Q: What does PBE0-D3(BJ)/SMD//B3LYP-D4 give for the aqueous cleavage of the Ge-Si bond of GeF3-SiH3 (a cluster model of SiGe) by OH⁻ (3 further explicit waters, etchant at 1 mol/L, associative path) (remark: this method missed its lab check)?
A: The G(reactant complex) − G(separated reactants) at 25 °C is 34.3 kJ/mol, the Gibbs free energy of the intermediate (adduct) relative to the separated reactants at 25 °C is -62.8 kJ/mol, the Gibbs energy of the second transition state relative to the separated reactants (Ge-O forms, Ge-Si breaks and H transfer, 25 °C) is 84.8 kJ/mol and the G(product complex) − G(separated reactants) at 25 °C is -77.5 kJ/mol.

Q: What does r²SCAN-D4/SMD//B3LYP-D4 give for the aqueous cleavage of the Zn-O bond of Zn(OH)(H2O)2-OZn(OH)(H2O)2 (a cluster model of an oxide of In, Ga, Zn or Sn, such as IGZO or ITO) by NH2OH (by its O) (3 further explicit waters, etchant at 1 mol/L, a path on which the metal first binds the new group) (remark: this method missed its lab check; includes the metal's uptake of water; the metal may hold too few waters; forms with a further bridge, which can be much lower, were left out)?
A: The G(reactant complex) − G(separated reactants) at 25 °C is -20.4 kJ/mol, the G(TS1) − G(separated reactants) for Zn–O formation at 25 °C is 2.8 kJ/mol, the ΔG(separated reactants → intermediate) at 25 °C, with the bond still intact and a new ligand other than water on the metal is -20.7 kJ/mol, the G_rel(TS2) at 25 °C (Zn–O bond rupture, isolated reactants = 0) is 14.6 kJ/mol and the G(product complex) − G(separated reactants) at 25 °C is 4.2 kJ/mol.

Q: What does r²SCAN-D4/SMD//B3LYP-D4 give for aqueous Si-N bond scission in Si(NH2)3-NH2 (a cluster representing silicon nitride) by H3PO4 in the presence of H3O⁺ (associative route in 1 M pre-associated etchant with 3 extra explicit solvent waters) (remark: this method missed its lab check)?
A: The G(reactant complex) − G(separated reactants) at 25 °C is -60.6 kJ/mol, the G(TS1) − G(separated reactants) for Si–O formation at 25 °C is -44.0 kJ/mol, the Gibbs free energy at 25 °C of adduct intermediate Int1 referenced to the infinitely separated reactants is -78.8 kJ/mol, the ΔG(separated reactants → adduct Int2) at 25 °C is -67.8 kJ/mol, the Gibbs free energy of TS2 (4 H transfers) relative to the separated reactants at 25 °C is -73.4 kJ/mol and the ΔG(INT3, adduct) vs. separated reactants at 25 °C is -144.2 kJ/mol.

Task: estimate the ωB97M-V/C-PCM//B3LYP-D4 result for the cleavage of the Si–N bond of the silicon nitride cluster model Si(NH2)2F-NHSiH3 by HF in aqueous solution (1 further explicit water, etchant at 1 mol/L, associative path) (remark: this method missed its lab check).
Answer: G(reactant complex) − G(separated reactants) at 25 °C 25.0 kJ/mol, G(TS1) − G(separated reactants) for Si–F formation at 25 °C 38.8 kJ/mol, Gibbs free energy at 25 °C of adduct intermediate Int1 referenced to the infinitely separated reactants -48.7 kJ/mol, Gibbs free energy of TS2 (2 H transfers) relative to the separated reactants at 25 °C 35.3 kJ/mol, ΔG(separated reactants → adduct Int2) at 25 °C -11.9 kJ/mol and Gibbs free energy change from the isolated reactants to transition state 3 (silicon–nitrogen bond scission) at 25 °C -12.7 kJ/mol

Q: What does LC-ωPBE-D3(BJ)/SMD//B3LYP-D4 give for the aqueous cleavage of the B-O bond of B(OH)2-OSi(OH)3 (a cluster model of borosilicate glass) by acetic acid (explicit solvation by 3 further H2O, 1 mol dm⁻³ etchant, by an associative mechanism) (remark: this method missed its lab check)?
A: The G(reactant complex) − G(separated reactants) at 25 °C is 17.5 kJ/mol, the G_rel of the B–O bond-forming, H-transfer transition state TS1 (25 °C, zero at separated reactants) is 45.8 kJ/mol, the Gibbs free energy at 25 °C of adduct intermediate Int1 referenced to the infinitely separated reactants is 45.9 kJ/mol, the ΔG(separated reactants → adduct Int2) at 25 °C is 52.7 kJ/mol, the Gibbs free energy change from the isolated reactants to transition state 3 (boron–oxygen bond scission) at 25 °C is 65.0 kJ/mol and the G(product complex) − G(separated reactants) at 25 °C is 49.8 kJ/mol.

Q: What does PBE0-D3(BJ)/SMD//B3LYP-D4 give for the aqueous cleavage of the P-O bond of PO(OH)2-OSi(OH)3 (a cluster model of phosphosilicate glass) by F⁻ (explicit solvation by 3 further H2O, 1 mol dm⁻³ etchant, by an associative mechanism) (remark: this method missed its lab check)?
A: The G(reactant complex) − G(separated reactants) at 25 °C is -41.7 kJ/mol, the G_rel of the P–F bond-forming, H-transfer transition state TS1 (25 °C, zero at separated reactants) is 72.7 kJ/mol, the Gibbs free energy of the intermediate (adduct) relative to the separated reactants at 25 °C is 58.8 kJ/mol, the G(TS2) − G(separated reactants) for P–O bond breaking with H transfer at 25 °C is 76.0 kJ/mol and the G(product complex) − G(separated reactants) at 25 °C is -41.0 kJ/mol.

Q: What does LC-ωPBE-D3(BJ)/SMD//B3LYP-D4 give for the aqueous oxidation of the Ge-Si bond of Ge(GeH3)(SiH3)(OH)-SiH3 (a cluster model of SiGe) by peracetic acid (3 further explicit waters, etchant at 1 mol/L, multistep oxidation) (remark: this method missed its lab check)?
A: The G(reactant complex) − G(separated reactants) at 25 °C is 9.6 kJ/mol, the G(TS1) − G(separated reactants) for Si–O formation at 25 °C is 84.9 kJ/mol, the Gibbs energy at 25 °C of intermediate 1 (bond not yet cleaved) with respect to the infinitely separated reactants is 74.0 kJ/mol, the Gibbs energy of the second intermediate relative to the separated reactants (with the bond whole, 25 °C) is 63.3 kJ/mol, the Gibbs energy of the third transition state relative to the separated reactants (Ge-O forms, Ge-Si breaks and O-O breaks, 25 °C) is 89.3 kJ/mol and the G(product complex) − G(separated reactants) at 25 °C is -428.4 kJ/mol.

Q: What does ωB97M-V/SMD//B3LYP-D4 give for Si–O bond cleavage in SiH(OH)2–OSiH3 (HSQ cluster model) by HF in aqueous solution (explicit solvation by 3 further H2O, 1 mol dm⁻³ etchant, by an associative mechanism) (remark: this method missed its lab check)?
A: The G(reactant complex) − G(separated reactants) at 25 °C is 17.4 kJ/mol, the G_rel of the Si–F bond-forming, H-transfer transition state TS1 (25 °C, zero at separated reactants) is 53.9 kJ/mol, the Gibbs free energy at 25 °C of adduct intermediate Int1 referenced to the infinitely separated reactants is 42.3 kJ/mol, the ΔG(separated reactants → adduct Int2) at 25 °C is 34.0 kJ/mol and the G(product complex) − G(separated reactants) at 25 °C is 11.7 kJ/mol.

Q: What does LC-ωPBE-D3(BJ)/SMD//B3LYP-D4 give for the wet-etch step in which aqueous OH⁻ cleaves the Ge-H bond of the Ge cluster model GeH(GeH3)2-H (1 further explicit water, etchant at 1 mol/L, direct path with no adduct) (remark: this method missed its lab check; with so few waters the separated reactants lie too high, so the etchant seems too reactive)?
A: The G(reactant complex) − G(separated reactants) at 25 °C is 25.8 kJ/mol, the Gibbs energy with respect to the infinitely separated reactants of the intermediate with the bond cleaved and a new group attached to the centre at 25 °C is 98.0 kJ/mol, the G_rel of the 2nd TS (H transfer, 25 °C, reference: reactants at infinite separation) is 104.6 kJ/mol and the G(product complex) − G(separated reactants) at 25 °C is 27.2 kJ/mol.

Q: What does PBE0-D3(BJ)/SMD//B3LYP-D4 give for Ge-H oxidation of Ge(GeH3)3-H (Ge cluster model) by H2O2(aq) (single-step oxidation in 1 M etchant, 3 extra water molecules treated explicitly) (remark: this method missed its lab check)?
A: The G(reactant complex) − G(separated reactants) at 25 °C is 26.7 kJ/mol, the Gibbs free energy of activation relative to the separated reactants at 25 °C (Ge–O and H–O forming, Ge–H and O–O breaking, 4 H transferred) is 116.6 kJ/mol and the G(product complex) − G(separated reactants) at 25 °C is -334.6 kJ/mol.

Task: estimate the LC-ωPBE-D3(BJ)/SMD//B3LYP-D4 result for the aqueous cleavage of the Si-H bond of Si-H on the dimer of a nine-atom cage cut from Si(100) and capped with H (a cluster model of silicon) by HF2⁻ (3 further explicit waters, etchant at 1 mol/L, associative path) (remark: this method missed its lab check).
Answer: G(reactant complex) − G(separated reactants) at 25 °C 30.5 kJ/mol, G(TS1) − G(separated reactants) for Si–F formation at 25 °C 96.3 kJ/mol, Gibbs free energy of the intermediate (adduct) relative to the separated reactants at 25 °C 72.7 kJ/mol, Gibbs energy change from the separated reactants to transition state 2 (Si–H bond scission accompanied by hydrogen transfer) at 25 °C 122.3 kJ/mol and G(product complex) − G(separated reactants) at 25 °C -4.3 kJ/mol

Task: estimate the DLPNO-CCSD(T)/CBS//B3LYP-D4 plus ωB97M-V/SMD solvation result for the cleavage of the Si–Br bond in Si(SiH3)3–Br (a cluster model of halogen-etched silicon) by HF in aqueous solution (explicit solvation by 3 further H2O, 1 mol dm⁻³ etchant, by an associative mechanism) (remark: this method missed its lab check).
Answer: G(reactant complex) − G(separated reactants) at 25 °C 35.3 kJ/mol, G_rel of the 1st TS (Si–F formation with 2-fold H transfer, 25 °C, separated reactants as reference) 44.7 kJ/mol, Gibbs free energy of the intermediate (adduct) relative to the separated reactants at 25 °C 12.5 kJ/mol and G(product complex) − G(separated reactants) at 25 °C 4.4 kJ/mol

Q: What does LC-ωPBE-D3(BJ)/SMD//B3LYP-D4 give for the aqueous cleavage of the In-O bond of In(OH)2(H2O)-OSn(OH)3 (a cluster model of an oxide of In, Ga, Zn or Sn, such as IGZO or ITO) by HF2⁻ (3 additional explicit waters, etchant concentration 1 mol/L, via initial coordination of the entering group to the metal) (remark: this method missed its lab check; includes the metal's uptake of water; the metal may hold too few waters; forms with a further bridge, which can be much lower, were left out)?
A: The G(reactant complex) − G(separated reactants) at 25 °C is -59.7 kJ/mol, the G(TS1) − G(separated reactants) for In–F formation at 25 °C is -38.5 kJ/mol, the relative Gibbs energy of intermediate 1 (bond intact, new group other than H2O on the metal center, 25 °C, separated reactants = 0) is -97.3 kJ/mol, the ΔG_TS2 relative to the free reactants (In-F bond forming, T = 25 °C) is -65.4 kJ/mol, the ΔG(IM2) relative to isolated reactants (bond unbroken, new metal-bound group other than H₂O, T = 25 °C) is -97.1 kJ/mol and the G(product complex) − G(separated reactants) at 25 °C is -70.1 kJ/mol.

Q: What does r²SCAN-D4/SMD//B3LYP-D4 give for the aqueous cleavage of the Sn-O bond of Sn(OH)3-OZn(OH)(H2O)2 (a cluster model of an oxide of In, Ga, Zn or Sn, such as IGZO or ITO) by F⁻ (3 additional explicit waters, etchant concentration 1 mol/L, via initial coordination of the entering group to the metal) (remark: this method missed its lab check; includes the metal's uptake of water; the metal may hold too few waters; forms with a further bridge, which can be much lower, were left out)?
A: The G(reactant complex) − G(separated reactants) at 25 °C is -94.1 kJ/mol, the G(TS1) − G(separated reactants) for Sn–F formation at 25 °C is -55.0 kJ/mol, the ΔG(separated reactants → intermediate) at 25 °C, with the bond still intact and a new ligand other than water on the metal is -109.7 kJ/mol, the G_rel(TS2) at 25 °C (Sn–O bond rupture, isolated reactants = 0) is -53.8 kJ/mol and the G(product complex) − G(separated reactants) at 25 °C is -96.2 kJ/mol.

Task: estimate the DLPNO-CCSD(T)/CBS//B3LYP-D4 plus ωB97M-V/SMD solvation result for the Si–C bond-breaking reaction between H2O and the organosilicate low-k model compound Si(OH)2F-CH3 in the aqueous phase (adduct-free direct route in pure H₂O, 3 explicit waters in addition to the reactants) (remark: this method missed its lab check).
Answer: G(reactant complex) − G(separated reactants) at 25 °C 10.3 kJ/mol, Gibbs energy of the transition state relative to the separated reactants (Si-O forms, Si-C breaks and 3 H transfers, 25 °C) 197.8 kJ/mol and G(product complex) − G(separated reactants) at 25 °C -77.8 kJ/mol

Task: estimate the PBE0-D3(BJ)/SMD//B3LYP-D4 result for the aqueous cleavage of the Ge-N bond of Ge(OH)3-NHGe(OH)3 (a cluster model of the oxidised surface of a nitride of Ge) by OH⁻ (3 further explicit waters, etchant at 1 mol/L, associative path) (remark: this method missed its lab check).
Answer: G(reactant complex) − G(separated reactants) at 25 °C -17.6 kJ/mol, G_rel of the Ge–O bond-forming, H-transfer transition state TS1 (25 °C, zero at separated reactants) 5.8 kJ/mol, Gibbs free energy at 25 °C of adduct intermediate Int1 referenced to the infinitely separated reactants -12.7 kJ/mol, G_rel of the 2nd TS (H transfer, 25 °C, reference: reactants at infinite separation) 6.7 kJ/mol, ΔG(separated reactants → adduct Int2) at 25 °C -15.8 kJ/mol and Gibbs free energy change at 25 °C from the isolated reactants to the third transition state (transfer of hydrogen) -6.6 kJ/mol